DFT results

formula, symmetry, system, measured, method, remark, result
sapphire (alumina), -, "aluminum monovacancy (V_Al), net charge -3 e", -, r2SCAN, a lower structure may have been missed; this charge state may not be the stable one, oxygen–vacancy separation for the 3 closest oxygen atoms 2.01 angstrom; vacancy–O distance (4th–6th nearest O atoms) 2.13 angstrom
bare W(110), -, "ordered monolayer of the phosphonic acid C12H27O3P (R-PO(OH)2 → RPO3H* + ½ H2, R = dodecyl), 3.54 molecules per nm², 1 per cell", -, optB88-vdW on rev-vdW-DF2 geometries, this kind of calculation missed its lab check; such changes were mostly too negative; noisy by about 0.05 eV, Φ_coated − Φ_uncoated -2.10 eV
TaSi2, P6422, "(11-21) surface, outer planes as cut: Si/TaSi/Si/TaSi at depths of 0.0/0.1/1.5/1.6 Å", TaSi2 (P6222): work function 4.71 eV (298 K), rev-vdW-DF2, not checked against measurements, work function φ 4.58 eV
H2O on GaN(0001) where each top Ga atom carries either NH2 (three in four) or NH3 (one in four), -, "adsorbed as the whole molecule, 0.95 per square nanometre", -, ωB97M-V//r²SCAN+rVV10, not checked against measurements; the slab has an unscreened polarization field, E_ad (negative values indicate attraction to the surface) -0.32 eV
single Ge_Rh defect on a site 4.5 Å under the stepped (211) surface of Rh, -, -, -, rev-vdW-DF2, this method missed its lab check on pure metals, "E_sub (Ge replacing Rh, solid Ge and Rh as references) -0.53 eV"
gaseous AlBrI, -, name: bromoiodoaluminium, -, ωB97X-D3(BJ), -, vibrational zero-point energy 0.054 eV
regular Si-Si bond with added NH near the interface of nitrided SiO2 on Si(001), -, at a depth of 1.2 Å in the Si from interface 1, -, r2SCAN, one site in one model; a lower structure may be missing; not checked against measurements, "binding energy (positive if bound) relative to a free NH radical, charge 0 before and after 5.07 eV; binding energy (positive if bound) relative to a free NH radical (Fermi level at the VBM of Si) 5.07 eV; binding energy (positive if bound) relative to a free NH radical (Fermi level at mid-gap of Si) 5.07 eV; binding energy (positive if bound) relative to a free NH radical (Fermi level at the CBM of Si) 5.07 eV"
Ta at the Σ5 [001] symmetric tilt grain boundary with (210) boundary plane in fcc Cu, -, "replacing Cu, 7.0 solute atoms per nm²", -, LAK + Landauer transport, the same calculation in r2SCAN missed its lab check on pure metals' clean boundaries; may not be converged, additional specific resistance due to the solute 0.83 fΩ m²; resistance–area product (RA) 0.975 fΩ m²; R̄ 53.0 %; Landauer conductance divided by cross-sectional area 0.5433 ×10¹⁵ S/m²
low-density amorphous InGaZnO4 (5.53 g/cm³), -, "In atom (neighbours O at 2.06, 2.10, 2.10, 2.14, 2.20 and 2.56 Å; nearest metal Ga at 3.10 Å; 2.64 Å from the defect) at interstitial H (charge +1; as a hydroxyl; nearest metals In at 2.6 Å, In at 2.6 Å, Ga at 2.8 Å, Zn at 3.1 Å and In at 3.1 Å)", -, r2SCAN, "not checked against measurements; a learned potential made the glass; includes a lasting rearrangement of the glass; without the cell's charged background, about 0.2 eV higher per unit of positive charge; with the core hole its sign may differ", initial-state In 1s core-level binding energy shift relative to the In average in the defect-free film -0.38 eV; initial-state In 1s core-level binding energy shift relative to the same atom in the defect-free structure -0.33 eV
gas-phase reaction In(nBu)Cl2 → InCl2 + nBu, -, -, -, a collision-limit estimate on CCSD(T)//PBE0-D3(BJ), not checked against measurements, log10 of the upper-bound first-order rate constant (s⁻¹) in the high-pressure limit at 200 °C -8.6; log10 of the upper-bound first-order rate constant (s⁻¹) in the high-pressure limit at 300 °C -3.6; log10 of the upper-bound first-order rate constant (s⁻¹) in the high-pressure limit at 400 °C -0.1
the gas-phase ligand exchange SiH(N(CH3)2)3 + Al(CH3)3 → Si(CH3)(N(CH3)2)3 + AlH(CH3)2, -, -, -, ωB97X-D3(BJ), -, distance between the Si and H atoms of the reacting bond in the first reactant 1.49 angstrom; first-reactant Mayer bond order for the Si–H bond that undergoes reaction 0.97; Hirshfeld charge q_Si in reactant 1 0.41 e; length of the reacting Al–C bond in the second reactant 1.96 angstrom; Mayer bond index for the Al-C bond that reacts in the second reactant 1.05; Hirshfeld charge at the Al center of the second reactant 0.59 e
dissociative ionization of gaseous ScHCl2 into ScHCl + Cl⁺ + 2 e⁻ by electron impact, -, -, -, ωB97M-V//ωB97X-D3(BJ), not checked against measurements, "E_th (thermochemical, 0 K) 18.15 eV"
ordered Na0.5Li2.5Sn2, R3m, cell and coordinates from the r²SCAN meta-GGA, -, PBEsol + Boltzmann transport with a constant relaxation time, the same calculation in r2SCAN missed its lab check on Hall coefficients for a constant mean free path, "ordinary R_H at 295 K (H ∥ a, low-field limit, negative if electron-like) -9.59 ×10⁻¹⁰ m³/C; low-field ordinary Hall coefficient R_H at 295 K for B ∥ c -8.01 ×10⁻¹⁰ m³/C; directional mean of the ordinary Hall coefficient for ω_cτ ≪ 1 at 295 K (R_H < 0 for electrons) -9.06 ×10⁻¹⁰ m³/C"
monoclinic ZrO2, P21/c, "N on O's site, charge -1, on the O site with 4 Zr at 2.15 to 2.27 Å, atom: O with 3 Zr at 2.05 to 2.14 Å, 4.3 Å from the defect", -, PBEsol ΔSCF on r²SCAN geometries, such values missed their lab check, ΔE_B(O 1s) relative to the same site in the perfect lattice -0.31 eV; O 1s XPS chemical shift vs. the mean of all oxygen sites in the defect-free crystal -0.54 eV
Si (Fd-3m) doped with 1.85 at.% substitutional Al (9.2×10²⁰ cm⁻³), -, "periodic dopants in the neutral charge state, lattice vectors of the r2SCAN-relaxed undoped host, spin-orbit effects omitted", -, HSE06 on r²SCAN geometries, not checked against measurements, "Fermi level depth below the valence band maximum (undoped host, rigid-band approximation, same hole concentration) 0.283 eV; rigid-band density of states at the Fermi level of the undoped host at the same hole concentration 5.1e+21 per eV per cm³"
O_i in a-In-Ga-Zn-O (In:Ga:Zn = 3:1:2), -, "site of a peroxide dumbbell at defect charge 0, one O lying 1.89 Å from Ga and 2.25 Å from In, its partner 2.29 and 2.31 Å from two In atoms", -, r2SCAN, "a learned potential made the glass; not checked against measurements, and a related check on crystals missed; a single hole may be bound too weakly; one site in one model; a lower form of another sort isn't counted", (0/1-) CTL below the CBM -0.16 eV; (0/1-) CTL above the VBM 1.24 eV
gas-phase ion-pair formation e⁻ + HfMe3 → HfMe2⁺ + CH3⁻ + e⁻, -, -, -, PBE0-D3(BJ)//ωB97X-D3(BJ), not checked against measurements, "E_th (thermochemical, 0 K) 9.47 eV"
oxygen vacancy near the Al2O3/GaN(0001) interface, -, "1.1 Å into amorphous Al2O3 from interface 1, Ga face (0001) of GaN against Al2O3, site bonded to 2 Al + 1 Ga", -, TASK, one site in one model; a metastable level in HSE06; includes a wider rearrangement of the stack; not converged with the cell's size; a lower structure may be missing; the same calculation in HSE06 missed its lab check, "trap energy E_T − E_V for the +2/+1 transition, with respect to the GaN valence band 1.96 eV"
clean Mo(110), -, "N atom (bonded to H and 2 C, and to Mo of the surface) of intact adsorbed imidazole, adsorption density 0.89 nm⁻²", -, r²SCAN on r²SCAN+rVV10 geometries, -, "ground-state q_Bader(N) -1.17 e; Bader atomic charge q(N) in the core-hole final state, hole charge counted -1.21 e; change in adsorbate Bader electron population from the ground state to the core-hole state (overestimates electron transfer) 0.73"
silicon (100) surface in the 2×1 reconstruction with one fluorine atom at each end of every dimer, -, "etch step (*Si)2(*SiF)SiF + H2O(g) → (*Si)2(*SiF)Si(OH) + HF(g) (H2O replacing F), simulation cell of 1.18 nm²", -, HSE06-D3(BJ)//r²SCAN+rVV10 with a ωB97M-V cluster correction, r2SCAN+rVV10 missed its lab check on barriers, activation energy from the adsorbed state 1.20 eV; ΔE‡ measured from the separated reactants 0.65 eV; reverse activation energy relative to the adsorbed products 0.85 eV
the gas-phase reaction GaCl2(Me-amd) → GaCl2 + Me-amd, -, "Me-amd: N,N'-dimethylacetamidinato", -, PBE0-D3(BJ), not checked against measurements, ΔH_diss(298 K) of the bond 386.5 kJ mol⁻¹; molar reaction entropy Δ_rS_m at 298 K and 1 bar 175 J/(mol K)
wurtzite Al0.75Sc0.25N doped with 8.33% B on the cation sites, -, "(0001)-oriented film at 0% biaxial strain, single Al32Sc12B4N48 special quasirandom structure", -, LDA, not checked against measurements, "static relative permittivity ε_r normal to c at constant strain 10.25; ε_zz (static, z ∥ c) at constant strain 12.81"
intermediate of the gas-phase ligand exchange Rh(cod)Cp + AlH3 → RhH(cod) + AlH2Cp, -, "singlet, with both the old and the new bonds; cod: 1,5-cyclooctadiene", -, ωB97X-D3(BJ), -, d(Al–C) for the bond formed by the reaction 2.12 angstrom; Al-C MBO (bond formed on reaction) 0.84
gadolinium- and cerium-doped Pca2_1 ZrO2 with the two dopants on 6.25% and 3.12% of the cation sites respectively and 1.56% of the O sites vacant for charge compensation, -, "zero stress, one Zr29Gd2CeO63 special quasirandom structure (SQS)", -, PBEsol, not checked against measurements, average high-frequency dielectric constant ε_∞ 5.51
ZnO (P63mc) with Cd on 6.25% of the Zn sites (2.6×10²¹ cm⁻³), -, "periodic array of neutral dopants, at the undoped r2SCAN lattice, no spin-orbit coupling", -, HSE06 on r²SCAN geometries, not checked against measurements, "ratio of doped to pristine conduction band velocity where E_F would lie with one electron per dopant, corrected for the array's zone folding 0.99; Bloch character of the unfolded conduction band at the filling level for one electron per dopant atom 97 %; Cd contribution to the conduction band at the energy reached by filling it with one electron per dopant 6.7 %; fraction of the conduction band on the replaced host atom prior to doping, at the filling level for one electron per dopant 2.7 %"
acidic hydrolysis of Si(OCH2CH3)3-OCH2CH3 at the Si-O bond by H3O⁺ in aqueous solution, -, "with 3 extra explicit water molecules and 1 M etchant, via an associative route", -, ωB97M-V/C-PCM//B3LYP-D4, "this method missed its lab check; probably too high, as the hydronium must stay beside the bond", "Gibbs free energy of the reactant complex relative to the separated reactants at 25 °C 22.8 kJ mol⁻¹; G_rel of the Si–O bond-forming, H-transfer transition state TS1 (25 °C, zero at separated reactants) 74.7 kJ mol⁻¹; free energy ΔG of the reaction intermediate referenced to infinitely separated reactants (adduct, 25 °C) 61.7 kJ mol⁻¹; ΔG(separated reactants → TS2) for Si–O bond cleavage with transfer of hydrogen at 25 °C 74.7 kJ mol⁻¹; relative free energy of the product complex (PC) at 25 °C, with the sum of the isolated reactants set to zero 27.4 kJ mol⁻¹"
Si-terminated bare CoSi2(111) surface (outermost trilayer Si-Co-Si), -, "Si atom (in SiH2; bonded to 2 H, and to Co and 2 Si of the surface) of reacted SiH2I2 (split into SiH2 (on Co and Si) and 2 × I (on Co and Si)), adsorption density 0.91 nm⁻²", -, r²SCAN ΔSCF on r²SCAN+rVV10 geometries, not checked against measurements; other products may be lower, "Si 2p3/2 XPS chemical shift vs. Si bonded to 2 H and 2 I in SiH2I2 vapor with the adsorbate-free surface's work function added -3.31 eV; Si 2p3/2 initial-state CLS (vs. Si bonded to 2 H and 2 I in gas-phase SiH2I2, adsorbate-free surface work function added) -0.49 eV; final-state (screening) part of the Si 2p3/2 shift (relative to Si bonded to 2 H and 2 I in gaseous SiH2I2, after adding the adsorbate-free surface's work function) -2.82 eV"
W at the coincidence interface of Ru(0001) with bcc Ta(110), -, "area per solute 0.76 nm², surface cell ratio 6:5, relative rotation 19.5°, residual Ta strain 0.2% / -1.8%", -, r2SCAN, "not checked against measurements; an idealized interface, with no sites tried inside the Ta; the conductor would break within itself first", solute segregation energy to the free Ru fracture surface relative to a substitutional site in bulk Ru (negative if bound) -0.38 eV
Al(CH3CH(CH2)CH3)3Br adsorbed on Al/Sc-terminated Al3Sc(111), -, -, -, rev-vdW-DF2, -, longest C–C bond in the adsorbed species 1.56 angstrom; C-H bond length of the adsorbed species 1.14 angstrom
Ni2Al3, P-3m1, Ni vacancy, -, RPBE + transition-state theory with r²SCAN vibrations, the same calculation in r2SCAN missed its lab check on diffusion in compounds, "log10 D_d ∥ c (defect diffusivity in cm²/s, T = 300 °C) -21.8"
bare Si(001)-2×1 surface, -, "reaction SiHCl3(g) → SiCl3* + H* (dissociative adsorption; SiCl3 goes to the Ge atom and H to the Si atom) at the two atoms of one dimer (bare Si and bare Ge), A = 2.36 nm² per surface cell", -, HSE06-D3(BJ)//r²SCAN+rVV10, not checked against measurements, adsorption energy of the reactant before it reacts (negative values mean binding) -0.58 eV; energy change on going from the separated reactants to the product -2.33 eV
gas-phase reaction SiH3(OMe) → SiH4 + HCHO, -, -, -, ωB97M-V//PBE0-D3(BJ), not checked against measurements, ΔH_298K for the reaction 169.3 kJ mol⁻¹; reaction free energy at 298 K and 1 bar 132 kJ mol⁻¹; reaction free energy at 500 K and 1 bar 105 kJ mol⁻¹; reaction free energy at 700 K and 1 bar 79 kJ mol⁻¹